DFT results

VSi2 (vanadium disilicide) [P6222], freestanding 0.42-nm-thick (0001)-oriented thin film, 2 monolayers | PBEsol on rescaled r2SCAN geometries | density of states at the Fermi level: 0.425 states/(eV atom)